First-principles data

N hopping along Ge(for Si²⁺)-B(for O)-Si⁴⁺ at a Si(001)/SiO2 interface, model B (across 26: Si-O-Si 153°) at +7.7% strain was studied in HSE06 (CP2K, on relaxed structures), where its reaction energy of the hop equals -0.780 eV and its migration barrier equals 1.98 eV. Within PET-MAD (a learned potential), As hopping along Si⁰-Si²⁺-O at a Si(001)/SiO2 interface, model B (entry 21: Si-Si 2.35 Å, Si-O-Si 142°) at -1.2% strain is found to have a reaction energy of the hop of 1.22 eV and a migration barrier of 2.28 eV. Ga hopping along Si²⁺-Si²⁺-O at a Si(110)/SiO2 interface, model A (entry 42: Si-Si 2.34 Å, Si-O-Si 145°) at -1.2% strain was studied in PET-MAD (a learned potential), where its reaction energy of the hop equals -0.563 eV and its migration barrier equals 0.585 eV. B hopping along Si⁰-Si³⁺-S(for O) at a Si(110)/SiO2 interface, model A (entry 34: Si-Si 2.42 Å, Si-O-Si 143°) at -1.2% strain with charge +1 was studied in PET-MAD (a learned potential), where its reaction energy of the hop equals 0.603 eV and its migration barrier equals 2.41 eV.